DFT results

the reaction Ir(CH2CHCH2)3* → Ir(CH2CHCH2)2(CH2CHCH)* + H* on Ir(111) precovered with 1.9 CH2CHCH2 per nm², 1.61 nm² cell | optB88-vdW//rev-vdW-DF2 (remark: the same calculation in rev-vdW-DF2 missed its lab check on clean surfaces' barriers; any barrier to entering the layer is left out) | saddle-point energy with respect to the gaseous reactant: -0.38 eV
adsorbed HCOOH → adsorbed HCOO + adsorbed H on Ru(10-15) bearing 2.4 Me-amd ligands per nm², 1.69 nm² cell, Me-amd: N,N'-dimethylacetamidinate | optB88-vdW//rev-vdW-DF2 (remark: the same calculation in rev-vdW-DF2 missed its lab check on clean surfaces' barriers; any barrier to entering the layer is left out) | saddle-point energy with respect to the gaseous reactant: -0.56 eV
the reaction CoCl2* → CoCl* + Cl* on Si-terminated CoSi2(111) precovered with 9.0 Cl per nm², 1.12 nm² cell | r2SCAN+rVV10//rev-vdW-DF2 (remark: the same calculation in rev-vdW-DF2 missed its lab check on clean surfaces' barriers; the saddle has no imaginary mode on a rigid slab; the surface itself rearranges; the layer rearranges into a higher form than its reference, and a lower one may exist; may include a further rebuilding of the surface; any barrier to entering the layer is left out; the saddle is mainly another motion than the bond's breaking) | saddle-point energy with respect to the gaseous reactant: 0.28 eV
HCOOH* dissociation into HCO* and OH* on Mo(110) with 2.7 preadsorbed N(CH3)2 per nm², slab cell with a surface area of 1.12 nm² | RPBE//rev-vdW-DF2 (remark: any barrier to entering the layer is left out) | saddle-point energy with respect to the gaseous reactant: -0.28 eV
the reaction Al(CH3)3* → Al(CH3)2* + CH3* on Al-terminated Al3Ta(110) precovered with 5.7 I per nm², 1.4 nm² cell | optB88-vdW//rev-vdW-DF2 (remark: the same calculation in rev-vdW-DF2 missed its lab check on clean surfaces' barriers; any barrier to entering the layer is left out; only an estimate, as no saddle converged) | saddle-point energy with respect to the gaseous reactant: -0.41 eV
MoOCl4* dissociation into MoOCl3* and Cl* on Si-terminated Mo3Si(110) with 5.2 preadsorbed I atoms per nm², slab cell with a surface area of 1.35 nm² | rev-vdW-DF2 (remark: this method missed its lab check on clean surfaces' barriers; any barrier to entering the layer is left out; only an estimate, as no saddle converged) | saddle-point energy with respect to the gaseous reactant: -1.73 eV
reaction Cu(iPr-amd)* → Cu* + iPr-amd* on Al-terminated θ-CuAl2(001) precovered with 2.7 CH3CH(CH2)CH3 per nm², 1.83 nm² cell, iPr-amd: N,N'-diisopropylacetamidinate | r2SCAN+rVV10//rev-vdW-DF2 (remark: the same calculation in rev-vdW-DF2 missed its lab check on clean surfaces' barriers; the surface itself rearranges; counts from the reactant's rearranged layer; the search may have missed a lower arrangement of the layer) | saddle-point energy with respect to the gaseous reactant: -3.98 eV | TS energy shift, covered minus clean surface, gas-referenced: -0.04 eV
breakdown of Co(CH2CHCH2)(CO)3 already adsorbed on cobalt (0001) into Co(CO)3* and CH2CHCH2* | r2SCAN+rVV10//rev-vdW-DF2 (remark: the same calculation in rev-vdW-DF2 missed its lab check; its magnetic state may differ from rev-vdW-DF2's; it probably has a faster way to split) | saddle-point energy with respect to the gaseous reactant: -2.61 eV
the reaction SiH3Cl* → SiH3* + Cl* on Si-terminated IrSi(011) (axes b < a < c) precovered with 19.1 Ir per nm², 1.57 nm² cell | rev-vdW-DF2 (remark: this method missed its lab check on clean surfaces' barriers; the path may rise further; only an estimate, as no saddle converged; a reactant or product has no intact minimum; further bonds break past the saddle) | saddle-point energy with respect to the gaseous reactant: -0.47 eV
reaction SiH4* → SiH3* + H* on Si-terminated TaSi2(10-12) precovered with 7.9 CH3 per nm², slab cell with a surface area of 1.53 nm² | rev-vdW-DF2 (remark: this method missed its lab check on clean surfaces' barriers; the layer has a lower arrangement that the search missed; the surface itself rearranges; the layer rearranges into a higher form than its reference, and a lower one may exist; any barrier to entering the layer is left out) | saddle-point energy with respect to the gaseous reactant: -0.61 eV
the reaction SiHCl3* → SiCl3* + H* on Ru/Si-terminated CsCl-type RuSi(110) precovered with 16.5 Ru per nm², 0.97 nm² cell | r2SCAN+rVV10//rev-vdW-DF2 (remark: the same calculation in rev-vdW-DF2 missed its lab check on clean surfaces' barriers; the program warned about an electronic state; the saddle is mainly another motion than the bond's breaking) | saddle-point energy with respect to the gaseous reactant: -0.99 eV
reaction Rh(MeCp)(chd)* → Rh(cyclo[C(CH2)CHCHCHCH])(chd)* + H* on Rh(111) precovered with 5.7 NH per nm², 1.57 nm² cell, chd: 1,3-cyclohexadiene | r2SCAN+rVV10//rev-vdW-DF2 (remark: the same calculation in rev-vdW-DF2 missed its lab check on clean surfaces' barriers; the barrier may be far too high, as the path may not begin at the reactant's lowest pose; any barrier to entering the layer is left out; the slab's lower magnetic state isn't used) | saddle-point energy with respect to the gaseous reactant: -0.17 eV
the reaction Ru(acac)2(CO)2* → Ru(acac)2(CO)* + CO* on Al-terminated RuAl(100) precovered with 2.5 CH3 per nm², 1.61 nm² cell, acac: acetylacetonate | r2SCAN+rVV10//rev-vdW-DF2 (remark: the same calculation in rev-vdW-DF2 missed its lab check on clean surfaces' barriers; any barrier to entering the layer is left out) | saddle-point energy with respect to the gaseous reactant: -3.41 eV
the reaction SiHCl3* → SiCl3* + H* on Si-terminated tetragonal MoSi2(112) precovered with 16.9 Si per nm², 1.24 nm² cell | RPBE//rev-vdW-DF2 (remark: the layer has a lower arrangement that the search missed; the surface itself rearranges; counts from the reactant's rearranged layer) | saddle-point energy with respect to the gaseous reactant: 0.85 eV | TS energy shift, covered minus clean surface, gas-referenced: -0.05 eV
the reaction NiCp(NO)* → Ni(NO)* + (Cp)* on Ni/Si-terminated NiSi(111) precovered with 5.2 Cl per nm², 1.16 nm² cell | RPBE//rev-vdW-DF2 (remark: the saddle has no imaginary mode on a rigid slab; the surface itself rearranges; the layer rearranges into a higher form than its reference, and a lower one may exist; the search may have missed a lower arrangement of the layer; a lower path may have been missed; DFT didn't follow the whole path) | saddle-point energy with respect to the gaseous reactant: 2.46 eV
SiH3Cl* → SiH2Cl* + H*, Co/Si-terminated CoSi(100), 3.2 Me-amd nm⁻² precoverage, 1.56 nm² cell, Me-amd: N,N'-dimethylacetamidinate | RPBE//rev-vdW-DF2 (remark: the layer has a lower arrangement that the search missed; the surface itself rearranges; the layer rearranges into a higher form than its reference, and a lower one may exist) | saddle-point energy with respect to the gaseous reactant: 1.06 eV